1. CoF2 bulk (P42/mnm), etch reaction CoF2(s) + HCl(g) → CoFCl(g) + HF(g): r2SCAN+rVV10 ΔE_overall per atom removed 2.72 eV
2. (01-12)-oriented InF3 surface, reaction In* + 3 F* + 2 CH3SH(g) → In vacancy + InF(SCH3)2(g) + 2 HF(g) at a top In atom (originally bonded to 6 F), cell area 1.17 nm²: r2SCAN+rVV10 (remark: this method missed its lab check on which materials etch) ΔE_overall per atom removed 4.23 eV
3. fluorinated monoclinic HfO2(-111), with 18.3 F per nm², reaction Hf* + 4 F* + 2 SiH4(g) → Hf vacancy + HfH2F2(g) + 2 SiH3F(g) at a top Hf atom (originally bonded to 6 F; already out on the surface, 6.3 Å from its lattice site), in a rebuilt form of the surface, 1.31 nm² cell: ωB97M-V//r2SCAN+rVV10 (remark: r2SCAN+rVV10 missed its lab check on which materials etch; the surface has many rebuilt forms, and lower ones may exist; the surface is metastable, as it has a lower form) ΔE_overall per atom removed 4.58 eV
4. ZnF2 bulk (P42/mnm), etch reaction ZnF2(s) + Htfac(g) → ZnF(tfac)(g) + HF(g) (tfac = trifluoroacetylacetonate): HSE06-D3(BJ)//r2SCAN+rVV10 (remark: only r2SCAN+rVV10 has a lab check's verdict) ΔE_overall per atom removed 2.07 eV
5. clean bixbyite Y2O3(111), reaction Y* + 3 HCl(g) + en(g) → Y vacancy holding 3 H + YCl3(en)(g) (en = ethylenediamine) at a top Y atom (originally bonded to 5 O), cell area 1.94 nm²: r2SCAN+rVV10 (remark: not checked against measurements) ΔE_overall per atom removed -2.65 eV
6. bare CuO(111), reaction Cu* + 2 HCl(g) + 2 PMe3(g) → Cu vacancy holding 2 H + CuCl2(PMe3)2(g) at a top Cu atom (originally bonded to 3 O), 1.39 nm² cell: HSE06-D3(BJ)//r2SCAN+rVV10 (remark: not checked against measurements; another spin state is close in energy; r2SCAN+rVV10 distorts this crystal's cell) ΔE_overall per atom removed -3.28 eV
7. fluorinated α-Al2O3(0001), with 10.2 F per nm², reaction Al* + 3 F* + en(g) → Al vacancy + AlF3(en)(g) (en = ethylenediamine) at a top Al atom (originally bonded to 3 F and 3 O), in a rebuilt form of the surface, 1.37 nm² cell: rev-vdW-DF2//r2SCAN+rVV10 (remark: not checked against measurements; the surface has many rebuilt forms, and lower ones may exist) ΔE_overall per atom removed 2.13 eV
8. amorphous HfOF2 model, reaction Hf* + 4 F* + 2 Ga(NMe2)3(g) → Hf vacancy + HfF2(NMe2)2(g) + 2 GaF(NMe2)2(g) at a top Hf atom (originally bonded to 6 F), cell area 1.39 nm²: HSE06-D3(BJ)//r2SCAN+rVV10 (remark: r2SCAN+rVV10 missed its lab check on which materials etch; one site of one small amorphous model) ΔE_overall per atom removed 3.32 eV
9. HfF4(-111), reaction Hf* + 4 F* + C2H6(g) → Hf vacancy + HfF3(C2H5)(g) + HF(g) at a top Hf atom (originally bonded to 6 F), 1.78 nm² cell: rev-vdW-DF2//r2SCAN+rVV10 (remark: r2SCAN+rVV10 missed its lab check on which materials etch) ΔE_overall per atom removed 4.62 eV
10. amorphous GaF3 model, reaction Ga* + 3 F* + HCOOH(g) → Ga vacancy + GaF2(HCOO)(g) + HF(g) at a top Ga atom (originally bonded to 5 F), cell area 1.39 nm²: r2SCAN+rVV10 (remark: this method missed its lab check on which materials etch; one site of one small amorphous model) ΔE_overall per atom removed 2.63 eV
11. ZrF4(-111) in the β phase, reaction Zr* + 4 F* + 2 NH3(g) → Zr vacancy + ZrF4(NH3)2(g) at a top Zr atom (originally bonded to 6 F), cell area 1.80 nm²: HSE06-D3(BJ)//r2SCAN+rVV10 (remark: not checked against measurements) ΔE_overall per atom removed 0.63 eV
12. HfF4 (100) with one HfF4 unit added, reaction Hf* + 4 F* + 4 HI(g) → HfI4(g) + 4 HF(g) at the added Hf atom (originally bonded to 6 F), cell area 1.52 nm²: RPBE//r2SCAN+rVV10 (remark: r2SCAN+rVV10 missed its lab check on which materials etch) ΔE_overall per atom removed 1.36 eV
13. (111)-oriented CaF2 surface, reaction Ca* + 2 F* + HI(g) → Ca vacancy + CaFI(g) + HF(g) at a top Ca atom (originally bonded to 7 F), cell area 1.52 nm²: RPBE//r2SCAN+rVV10 (remark: r2SCAN+rVV10 missed its lab check on which materials etch) ΔE_overall per atom removed 4.45 eV
14. LaCl3 bulk (P63/m), etch reaction LaCl3(s) + Htfac(g) → LaCl2(tfac)(g) + HCl(g) (tfac = trifluoroacetylacetonate): HSE06-D3(BJ)//r2SCAN+rVV10 (remark: only r2SCAN+rVV10 has a lab check's verdict) ΔE_overall per atom removed 3.10 eV
15. fluorinated (110) face of rutile-phase SnO2 carrying 9.3 fluorine atoms per square nanometer, reaction Sn* + 4 F* + 2 Si(CH3)3(OCH3)(g) → Sn vacancy + SnF2(OCH3)2(g) + 2 SiF(CH3)3(g) at a top Sn atom (originally bonded to 5 O and 1 F), cell area 1.29 nm²: r2SCAN+rVV10 (remark: this method missed its lab check on which materials etch; sensitive to the slab's thickness) ΔE_overall per atom removed 5.36 eV
16. NiCl2 (10-14) with one NiCl2 unit added, reaction Ni* + 2 Cl* + H(Me2amd)(g) → NiCl(Me2amd)(g) + HCl(g) (Me2amd = N,N'-dimethylacetamidinate) at the added Ni atom (originally bonded to 4 Cl), cell area 1.44 nm²: r2SCAN+rVV10 (remark: this method missed its lab check on which materials etch) ΔE_overall per atom removed 1.53 eV
17. YF3 bulk (Pnma), etch reaction YF3(s) + 2 HCOOH(g) → YF(HCOO)2(g) + 2 HF(g): HSE06-D3(BJ)//r2SCAN+rVV10 (remark: only r2SCAN+rVV10 has a lab check's verdict) ΔE_overall per atom removed 3.89 eV
18. NiF2(110), reaction Ni* + 2 F* + 2 NH3(g) → Ni vacancy + NiF2(NH3)2(g) at a top Ni atom (originally bonded to 5 F), 1.20 nm² cell: HSE06-D3(BJ)//r2SCAN+rVV10 (remark: not checked against measurements; a structure isn't fully relaxed; another spin state is close in energy) ΔE_overall per atom removed 2.94 eV
19. α-AlF3(01-12), five-coordinated site, reaction Al* + 3 F* + NMe3(g) → Al vacancy + AlF3(NMe3)(g) at a top Al atom (originally bonded to 5 F), cell area 1.92 nm²: rev-vdW-DF2//r2SCAN+rVV10 (remark: not checked against measurements) ΔE_overall per atom removed 2.86 eV
20. MnCl2 bulk (R-3m), etch reaction MnCl2(s) + HI(g) → MnClI(g) + HCl(g): rev-vdW-DF2//r2SCAN+rVV10 (remark: only r2SCAN+rVV10 has a lab check's verdict) ΔE_overall per atom removed 1.81 eV
21. CuBr bulk (F-43m), etch reaction CuBr(s) + CO(g) → CuBr(CO)(g): rev-vdW-DF2//r2SCAN+rVV10 (remark: only r2SCAN+rVV10 has a lab check's verdict) ΔE_overall per atom removed 0.15 eV
22. La2O3 bulk (P-3m1), etch reaction 1/2 La2O3(s) + 3 HCl(g) + CO(g) → LaCl3(CO)(g) + 1.5 H2O(g): r2SCAN+rVV10 ΔE_overall per atom removed 0.00 eV
23. fluorinated bixbyite In2O3(111), with 3.4 F per nm², reaction In* + 3 F* + 3 Hdmae(g) → In vacancy + In(dmae)3(g) + 3 HF(g) (dmae = 2-dimethylaminoethoxide) at a top In atom (originally bonded to 3 O and 3 F), 1.78 nm² cell: HSE06-D3(BJ)//r2SCAN+rVV10 (remark: r2SCAN+rVV10 missed its lab check on which materials etch) ΔE_overall per atom removed 5.38 eV
24. elemental Ni in bulk form (Fm-3m), etch reaction Ni(s) + 2 HCOOH(g) → Ni(HCOO)2(g) + H2(g): rev-vdW-DF2//r2SCAN+rVV10 (remark: only r2SCAN+rVV10 has a lab check's verdict; another spin state is close in energy) ΔE_overall per atom removed 2.10 eV
25. CdF2(111), reaction Cd* + 2 F* + SiBr4(g) → Cd vacancy + CdFBr(g) + SiFBr3(g) at a top Cd atom (originally bonded to 7 F), 1.50 nm² cell: ωB97M-V//r2SCAN+rVV10 (remark: r2SCAN+rVV10 missed its lab check on which materials etch) ΔE_overall per atom removed 3.05 eV
26. (100) surface of δ-ZnCl2, reaction Zn* + 2 Cl* + 2 H2O(g) → Zn vacancy + Zn(OH)2(g) + 2 HCl(g) at a top Zn atom (originally bonded to 4 Cl), cell area 1.82 nm²: HSE06-D3(BJ)//r2SCAN+rVV10 (remark: r2SCAN+rVV10 missed its lab check on which materials etch) ΔE_overall per atom removed 4.68 eV
27. SrF2(111), reaction Sr* + 2 F* + HCOOH(g) → Sr vacancy + SrF(HCOO)(g) + HF(g) at a top Sr atom (originally bonded to 7 F), 1.29 nm² cell: ωB97M-V//r2SCAN+rVV10 (remark: r2SCAN+rVV10 missed its lab check on which materials etch) ΔE_overall per atom removed 6.43 eV
28. SnF4 bulk (I4/mmm), etch reaction SnF4(s) + Hacnac(g) → SnF3(acnac)(g) + HF(g) (acnac = 4-iminopent-2-en-2-olate): rev-vdW-DF2//r2SCAN+rVV10 (remark: only r2SCAN+rVV10 has a lab check's verdict) ΔE_overall per atom removed 0.91 eV
29. β-PbF2(111), reaction Pb* + 2 F* + HNMe2(g) → Pb vacancy + PbF(NMe2)(g) + HF(g) at a top Pb atom (originally bonded to 7 F), 1.35 nm² cell: r2SCAN+rVV10 (remark: this method missed its lab check on which materials etch; may include a rearrangement of the surface; the vacancy's form may be peculiar to r2SCAN+rVV10) ΔE_overall per atom removed 3.53 eV
30. (110)-oriented MgF2 surface, reaction Mg* + 2 F* + 2 Hdmae(g) → Mg vacancy + Mg(dmae)2(g) + 2 HF(g) (dmae = 2-dimethylaminoethoxide) at a top Mg atom (originally bonded to 5 F), cell area 1.58 nm²: RPBE//r2SCAN+rVV10 (remark: r2SCAN+rVV10 missed its lab check on which materials etch) ΔE_overall per atom removed 4.74 eV
31. Ga2O3 bulk (C2/m), etch reaction 1/2 Ga2O3(s) + 3 HCl(g) + NMe3(g) → GaCl3(NMe3)(g) + 1.5 H2O(g): RPBE//r2SCAN+rVV10 (remark: only r2SCAN+rVV10 has a lab check's verdict) ΔE_overall per atom removed -2.06 eV
32. ScF3 bulk (Pm-3m), etch reaction ScF3(s) + N2H4(g) → ScF3(N2H4)(g): RPBE//r2SCAN+rVV10 (remark: only r2SCAN+rVV10 has a lab check's verdict) ΔE_overall per atom removed 1.30 eV